Calculated properties

| compound | symmetry | theory | width of hyperbolic range [eV] | mean interband ε2 from 800 to 2500 nm |
|---|---|---|---|---|
| monoclinic BaMg3Al2 | C2/m, no. 12 | r2SCAN meta-GGA | 0.00 | 31 |
| rhombohedral Ag4BiP10 | R3m, no. 160 | r2SCAN meta-GGA | 0.00 | 7.6 |
| monoclinic La3RhC4 | C2/m, no. 12 | r2SCAN meta-GGA | 0.00 | 36 |
| LaScPd2 | R-3m | r2SCAN meta-GGA | 0.00 | 28 |